Simulation summary

| Crystal | Symmetry | System | Method | Remark | Highest phonon wavenumber at q = 0 (without LO–TO splitting) [cm-1] |
|---|---|---|---|---|---|
| Ge2STe | No. 6 | applied [001]–[010] shear of +4.5% | CHGNet 0.3.0 (machine-learned potential) | without LO-TO splitting | 200 |
| AuCuSn2 | P-3m1 | - | PBEsol | without LO-TO splitting | 210 |